Simulation summary

formula	symmetry	case	method	remark	result
tetragonal Mn₂FeSn	P4/mmm, tetragonal	on the lattice of Mn2FeGe	DFT (PBEsol)	-	μ_orb of the most magnetic element 0.021 μ_B
Ir3Co	I4/mmm	+2% uniaxial strain along [001], other dimensions held	r2SCAN meta-GGA	doubtful	μ_orb of the most magnetic element 0.040 μ_B; ΔE vs. the undeformed cell 8.602 meV per atom; axial stress under uniaxial loading (tensile positive) 9.836 GPa
hexagonal FeS (iron monosulfide)	P6̄m2, hexagonal	-	DFT (PBEsol)	not the ground state	μ_orb of the most magnetic element 0.038 μ_B
L12 PtNi₃	Pm3̄m, cubic	-1% biaxial strain in the (111) plane	DFT (PBEsol)	-	μ_orb of the most magnetic element 0.025 μ_B; ΔE vs. the undeformed cell 3.735 meV per atom; mean in-plane stress (negative in compression) -5.053 GPa
tetragonal MnPtNi₂	P4/mmm, tetragonal	-	DFT (PBEsol)	-	μ_orb of the most magnetic element 0.083 μ_B; Voigt-Reuss-Hill Poisson ratio ν_VRH 0.291; polycrystalline longitudinal elastic wave velocity vl 5.281 km s⁻¹; polycrystalline transverse sound velocity 2.866 km s⁻¹; Debye temperature (elastic) 414.5 K
tetragonal V₂FeCo	P4/mmm, tetragonal	on the lattice of Ti2FeCo	DFT (PBEsol)	-	μ_orb of the most magnetic element 0.047 μ_B
Fe2Co2Sn	R-3m	-	DFT-LDA	-	μ_orb of the most magnetic element 0.058 μ_B; Voigt-Reuss-Hill Poisson ratio ν_VRH 0.352; polycrystalline longitudinal elastic wave velocity vl 5.548 km s⁻¹; polycrystalline transverse sound velocity 2.649 km s⁻¹; Debye temperature (elastic) 387.2 K
tetragonal FeCoPt₂	P4/mmm, tetragonal	on the lattice of MoCoPt2	DFT (PBEsol)	-	μ_orb of the most magnetic element 0.073 μ_B
FeCo4Ni	P6/mmm	-	rVV10	-	μ_orb of the most magnetic element 0.062 μ_B; Voigt-Reuss-Hill Poisson ratio ν_VRH 0.334; polycrystalline longitudinal elastic wave velocity vl 5.861 km s⁻¹; polycrystalline transverse sound velocity 2.923 km s⁻¹; Debye temperature (elastic) 434.4 K
tetragonal TaMnPd₂	I4/mmm, tetragonal	-	DFT-LDA	not the ground state	μ_orb of the most magnetic element 0.014 μ_B
B2 CoFe	-	-	DFT-LDA	-	μ_orb of the most magnetic element 0.053 μ_B
bcc elemental iron	Im3̄m, cubic	-2.4% uniaxial strain along [111], other dimensions held	DFT (PBEsol)	-	μ_orb of the most magnetic element 0.042 μ_B; ΔE vs. the undeformed cell 9.131 meV per atom; axial stress under uniaxial loading (tensile positive) -11.47 GPa
MnCo	Pm-3m	+4.5% uniaxial strain along [001]	DFT (PBEsol)	-	μ_orb of the most magnetic element 0.015 μ_B; ΔE vs. the undeformed cell 14.02 meV per atom; axial stress under uniaxial loading (tensile positive) 8.797 GPa
D03 Fe₃Ge	-	-	DFT-LDA	-	μ_orb of the most magnetic element 0.037 μ_B
MnAu5Sb	P4/mmm	-	DFT-LDA	-	μ_orb of the most magnetic element -0.034 μ_B; Voigt-Reuss-Hill Poisson ratio ν_VRH 0.404; polycrystalline longitudinal elastic wave velocity vl 3.385 km s⁻¹; polycrystalline transverse sound velocity 1.361 km s⁻¹; Debye temperature (elastic) 174.0 K
WPt2Co	Cmcm	at 4 GPa	r2SCAN+rVV10	doubtful	μ_orb of the most magnetic element 0.059 μ_B
tetragonal CoNi₂Pd	P4/mmm, tetragonal	-	BEEF-vdW	-	μ_orb of the most magnetic element 0.091 μ_B
CrRh3	Pm-3m	-	DFT-LDA	-	μ_orb of the most magnetic element -0.008 μ_B
cubic TiMnFePt	F4̄3m, cubic	+2.25% biaxial strain in the (001) plane, other dimensions held	DFT (PBEsol)	-	μ_orb of the most magnetic element 0.026 μ_B; ΔE vs. the undeformed cell 16.00 meV per atom; mean in-plane stress (negative in compression) 8.318 GPa
tetragonal VMnAl₂	P4/mmm, tetragonal	+1.5% biaxial strain in the (001) plane	r2SCAN meta-GGA	doubtful	μ_orb of the most magnetic element 0.018 μ_B; ΔE vs. the undeformed cell 4.856 meV per atom; mean in-plane stress (negative in compression) 3.385 GPa
NbTa2Fe3	P4/mmm	-	DFT-LDA	-	μ_orb of the most magnetic element 0.032 μ_B; Voigt-Reuss-Hill Poisson ratio ν_VRH 0.383; polycrystalline longitudinal elastic wave velocity vl 5.141 km s⁻¹; polycrystalline transverse sound velocity 2.239 km s⁻¹; Debye temperature (elastic) 316.2 K
Fe2ZnSi	P4/mmm	-	DFT (PBEsol)	-	μ_orb of the most magnetic element 0.033 μ_B
tetragonal CrFe₅Al₂	I4/mmm, tetragonal	-	DFT-LDA	-	μ_orb of the most magnetic element 0.018 μ_B; Voigt-Reuss-Hill Poisson ratio ν_VRH 0.286; polycrystalline longitudinal elastic wave velocity vl 7.217 km s⁻¹; polycrystalline transverse sound velocity 3.952 km s⁻¹; Debye temperature (elastic) 597.1 K
wurtzite manganous sulfide	-	at 0.5 GPa	DFT (PBEsol)	not the ground state	μ_orb of the most magnetic element 0.004 μ_B
Fe5GaSn2	I4/mmm	-	DFT-LDA	doubtful: it relaxed to a cell whose proportions differ from the given one's by over 8%	μ_orb of the most magnetic element 0.014 μ_B; Voigt-Reuss-Hill Poisson ratio ν_VRH 0.292; polycrystalline longitudinal elastic wave velocity vl 5.978 km s⁻¹; polycrystalline transverse sound velocity 3.238 km s⁻¹; Debye temperature (elastic) 464.3 K
Fe3Cu	P63/mmc	-	r2SCAN+rVV10	doubtful	μ_orb of the most magnetic element 0.040 μ_B
CrFeIr2	Pmmm	+3% biaxial strain in the (001) plane, other dimensions held	DFT-LDA	-	μ_orb of the most magnetic element 0.091 μ_B; ΔE vs. the undeformed cell 49.62 meV per atom; mean in-plane stress (negative in compression) 19.95 GPa
tetragonal MnFe₂Pt	I4̄m2, tetragonal	-	DFT (PBEsol)	not the ground state	μ_orb of the most magnetic element 0.056 μ_B
trigonal PtNi₂	P3̄m1, trigonal	on the lattice of CoNi2	DFT (PBEsol)	-	μ_orb of the most magnetic element 0.038 μ_B
MnRhNiGa	Pmmm	-	DFT (PBEsol)	-	μ_orb of the most magnetic element 0.017 μ_B; polycrystalline shear modulus in the Voigt-Reuss-Hill approximation 77.48 GPa; isotropic Young's modulus in the Voigt–Reuss–Hill (VRH) scheme 204.8 GPa; Voigt-Reuss-Hill Poisson ratio ν_VRH 0.322; polycrystalline longitudinal elastic wave velocity vl 5.609 km s⁻¹; polycrystalline transverse sound velocity 2.875 km s⁻¹
tetragonal CoFeAl	I4mm, tetragonal	-	DFT-LDA	-	μ_orb of the most magnetic element 0.057 μ_B
Fe2Co2Al	R-3m	-	DFT-LDA	-	μ_orb of the most magnetic element 0.048 μ_B; Voigt-Reuss-Hill Poisson ratio ν_VRH 0.291; polycrystalline longitudinal elastic wave velocity vl 6.727 km s⁻¹; polycrystalline transverse sound velocity 3.653 km s⁻¹; Debye temperature (elastic) 549.9 K